RPBE//rev-vdW-DF2 gives SiCl$_2$OH* → SiCl$_2$* + OH* on Si-terminated tetragonal MoSi$_2$(112) an energy barrier for the surface reaction from the adsorbed initial state of 0.02 eV.
r²SCAN+rVV10//rev-vdW-DF2 predicts that CCH$_2$CH$_2$CCCHCHC(ads) → CCH$_2$CH$_2$C(ads) + CCHCHC(ads) on Ir(111) (remark: the same calculation in rev-vdW-DF2 missed its lab check) has an energy barrier for the surface reaction from the adsorbed initial state of 1.61 eV.
rev-vdW-DF2 predicts that the reaction Co(iPr-amd)* → Co* + iPr-amd* on Si-terminated CoSi2(111) (iPr-amd: N,N'-diisopropylacetamidinate) (remark: this method missed its lab check; the saddle has no imaginary mode on a rigid slab) has an energy barrier for the surface reaction from the adsorbed initial state of 1.08 eV.
optB88-vdW//rev-vdW-DF2 gives H$_2$_ad → 2 H_ad on Mo(110) with a preadsorbed Br layer of 6.2 atoms nm⁻² (A = 1.12 nm²) (remark: the same calculation in rev-vdW-DF2 missed its lab check on clean surfaces' barriers) an energy barrier for the surface reaction from the adsorbed initial state of 0.09 eV, a reverse E$_a$ relative to isolated adsorbed products of 0.98 eV, an E$_{TS}$ relative to the gas-phase reactant of -0.18 eV and a coverage-induced shift of the transition-state energy from its clean-surface value, both relative to the gas phase of 0.08 eV.